{"compound": "Nb₃B₄", "space_group": "Immm", "system": "r2SCAN-relaxed structure, a < b < c", "method": "LAK", "ballistic conductance per area (across the (111) plane) [×10¹⁵ S/m²]": 0.722}
{"compound": "H-terminated Ge(001)-(2×1)", "system": "reaction Si3H8(g) + H* → SiH3* + Si2H6(g) (exchange with a surface group; the molecule's Si atom gives one of its own H atoms to the leaving group, and takes the surface's) at a surface Ge atom, surface supercell of 2.56 nm²", "method": "transition-state theory on rev-vdW-DF2//r2SCAN+rVV10", "remark": "not checked against measurements; a higher saddle may lie on the way", "log10 of the rate of crossing the barrier in s⁻¹ (from the gas at 1 Torr, per free site, 300 °C)": -10.6, "log10 of the rate of crossing the barrier in s⁻¹ (from the gas at 1 Torr, per free site, 400 °C)": -8.9, "log10 of the rate of crossing the barrier in s⁻¹ (from the gas at 1 Torr, per free site, 500 °C)": -7.5, "log10 of the rate constant of crossing the barrier in s⁻¹ (from the adsorbed state, 300 °C)": -2.0, "log10 of the rate constant of crossing the barrier in s⁻¹ (from the adsorbed state, 400 °C)": 0.2, "log10 of the rate constant of crossing the barrier in s⁻¹ (from the adsorbed state, 500 °C)": 1.8}
{"compound": "As₂Se₃ (amorphous)", "system": "reaction As-As + H2O → As-OH + H-As of one molecule with one As-As bond, at one 2.57 Å bond picked for a low transition state and for a low product, with the attacked As bonded to 2 Se and 1 As, and the leaving As to 2 Se and 1 As at angles of 97° and 98° to the bond", "method": "r2SCAN on r2SCAN+rVV10 geometries", "remark": "not checked against measurements; a learned potential made the glass", "energy of the molecule beside the bond before it reacts (relative to the free gas and the empty glass) [eV]": -0.15}
{"compound": "reaction ScCl3* + Al* → ScCl2* + AlCl* on Al/Sc-terminated Al3Sc(111) precovered with 16.4 Al per nm²", "system": "A = 1.16 nm²", "method": "rev-vdW-DF2", "remark": "this method missed its lab check on clean surfaces' barriers; the surface itself rearranges; the layer rearranges into a lower form than its reference; an adsorbed state may be short-lived", "activation barrier from the separately adsorbed reactants [eV]": 0.70}
{"compound": "otherwise H-covered Si(110)", "system": "reaction SiH3CH3(g) → SiH2CH3* + H* (dissociative adsorption; SiH2CH3 goes to the Ge atom and H to the Si atom) at two bonded surface atoms (bare Si and bare Ge), 1.25 nm² cell", "method": "HSE06-D3(BJ)//r2SCAN+rVV10 with a ωB97M-V cluster correction", "remark": "not checked against measurements", "adsorption energy before reaction (negative if bound) [eV]": -0.58, "reaction energy (from the separated reactants to the product) [eV]": -2.19}
{"compound": "clean Si(001) 2×1", "system": "reaction SiH2Cl2(g) → SiHCl2* + H* (dissociative adsorption) at neighbouring atoms of two dimers in one row (bare Si and bare Si), surface supercell of 2.36 nm²", "method": "transition-state theory on r2SCAN+rVV10", "remark": "this method missed its lab check on barriers; the path was followed in a higher electronic state", "log10 of the rate of crossing the barrier in s⁻¹ (from the gas at 1 Torr, per free site, 400 °C)": 1.9, "log10 of the rate of crossing the barrier in s⁻¹ (from the gas at 1 Torr, per free site, 600 °C)": 1.8, "log10 of the rate of crossing the barrier in s⁻¹ (from the gas at 1 Torr, per free site, 800 °C)": 1.8, "log10 of the rate of crossing the barrier in s⁻¹ (from the gas at 1 Torr, per free site, 1000 °C)": 1.9, "log10 of the rate constant of crossing the barrier in s⁻¹ (from the adsorbed state, 400 °C)": 10.1, "log10 of the rate constant of crossing the barrier in s⁻¹ (from the adsorbed state, 600 °C)": 10.5}
{"compound": "transition state of the gas-phase protolysis Rh(EtCp)(CO)2 + HI → RhI(CO)2 + EtCpH", "system": "singlet path; EtCpH: 1-ethylcyclopentadiene", "method": "ωB97X-D3(BJ)", "H-C distance (forming bond) [Å]": 1.36, "H-C Mayer bond order (forming bond)": 0.45}
{"compound": "H-covered Si0.75Ge0.25(001)-2×1, strained to the lattice of Si (−1.0%)", "system": "reaction H* + H* → H2(g) (recombinative desorption) at the two atoms of one dimer (Si-H and Si-H), 2.36 nm² cell", "method": "transition-state theory on ωB97M-V//r2SCAN+rVV10", "remark": "r2SCAN+rVV10 missed its lab check on barriers; one random arrangement of the alloy", "log10 of the rate constant of crossing the barrier in s⁻¹ (400 °C)": -7.9, "log10 of the rate constant of crossing the barrier in s⁻¹ (600 °C)": -3.0, "log10 of the rate constant of crossing the barrier in s⁻¹ (800 °C)": 0.1, "log10 of the rate constant of crossing the barrier in s⁻¹ (1000 °C)": 2.2}
{"compound": "Mo native oxide, modeled as a-MoO₃ with 4.1 OH/nm²", "system": "reaction Hf(NMe2)4 → Hf(NMe2)3* + NMe2* (Hf(NMe2)4 = tetrakis(dimethylamido)hafnium), supercell area of 1.46 nm²", "method": "r2SCAN+rVV10", "remark": "this method missed its lab check on barriers; from a constrained structure, not a true saddle; one patch of a glass that a learned potential made", "transition-state energy (relative to the separated reactants) [eV]": -1.26}
{"compound": "methylated amorphous SiO₂ with 2.8 Si-CH₃/nm² and 1.4 OH/nm² (model of SiOCH)", "system": "reaction MeSH → SMe* + H* (by S-H scission, opening one of the surface's Si-O bonds; MeSH = methanethiol), supercell area of 1.45 nm²", "method": "ωB97M-V//r2SCAN+rVV10", "remark": "r2SCAN+rVV10 missed its lab check on barriers; one patch of a glass that a learned potential made; the slab may have a lower form", "activation barrier (from the adsorbed state) [eV]": 1.61, "transition-state energy (relative to the separated reactants) [eV]": 1.07}
{"compound": "P42/nmc-phase HfO₂ (tetragonal)", "system": "coherent with the (001) plane of the polar phase at -2% biaxial strain, in its own most stable orientation", "method": "HSE06 on r2SCAN+rVV10 geometries", "remark": "not checked against measurements", "calculated band gap [eV]": 6.22}
{"compound": "the transition state of the gas-phase oxidative addition Co(CO)2(NO) + NH3 → CoH(NH2)(CO)2(NO)", "system": "singlet path", "method": "ωB97X-D3(BJ)", "remark": "spin-contaminated", "magnitude of the imaginary frequency [cm-1]": 598, "total Hirshfeld charge on the first reactant's atoms [e]": 0.17, "magnitude of the net spin population on the first reactant's atoms": 0.10}